cubic Rb3NiH6 [No. 225] by hybrid DFT (HSE06) -> N(E) within ~0.2 eV of EF 0.195 states/eV per atom